monoclinic GdTa4O12 (space group Pm) / DFT (r2SCAN) / average QTAIM charge of Gd 2.20 e / average QTAIM charge of Ta 3.07 e / average QTAIM charge of O -1.21 e
MoP4O12 (space group C2/c) / r2SCAN+U / average QTAIM charge of Mo 2.54 e / average QTAIM charge of P 3.87 e / average QTAIM charge of O -1.50 e
tetragonal MnPd4Ag3 (space group I4/mmm) / DFT (r2SCAN) / average QTAIM charge of Mn 0.94 e / average QTAIM charge of Pd -0.29 e / average QTAIM charge of Ag 0.07 e
hexagonal EuAgP (space group P6_3/mmc) / DFT (r2SCAN) / average QTAIM charge of Eu 1.39 e / average QTAIM charge of Ag -0.21 e / average QTAIM charge of P -1.19 e
ZrNiPtZn (space group I-4m2) / DFT (r2SCAN) / average QTAIM charge of Zr 1.69 e / average QTAIM charge of Ni -0.37 e / average QTAIM charge of Pt -1.46 e / average QTAIM charge of Zn 0.13 e
triclinic La5MgRe3O16 (space group P-1) / DFT (r2SCAN) / average QTAIM charge of La 2.20 e / average QTAIM charge of Mg 1.76 e / average QTAIM charge of Re 2.44 e / average QTAIM charge of O -1.25 e
monoclinic Tl2FeCl4 (space group P2_1) / r2SCAN+U+rVV10 / average QTAIM charge of Tl 0.77 e / average QTAIM charge of Fe 1.29 e / average QTAIM charge of Cl -0.71 e
tetragonal Sr5InSi2 (space group I4/mcm) / DFT (r2SCAN) / average QTAIM charge of Sr 1.25 e / average QTAIM charge of In -2.50 e / average QTAIM charge of Si -1.87 e
hexagonal Cr5P3 (space group P6_3/mcm) / DFT (r2SCAN) / average QTAIM charge of Cr 0.77 e / average QTAIM charge of P -1.28 e
wurtz-stannite Ag2ZnSiS4 / DFT (r2SCAN) / average QTAIM charge of Ag 0.45 e / average QTAIM charge of Zn 0.99 e / average QTAIM charge of Si 2.68 e / average QTAIM charge of S -1.14 e
tetragonal CaIrSi3 (space group I4mm) / DFT (r2SCAN) / average QTAIM charge of Ca 1.40 e / average QTAIM charge of Ir -2.46 e / average QTAIM charge of Si 0.35 e
orthorhombic Ba3AlP3 (space group Pnma) / r2SCAN+rVV10 / average QTAIM charge of Ba 1.31 e / average QTAIM charge of Al 1.95 e / average QTAIM charge of P -1.96 e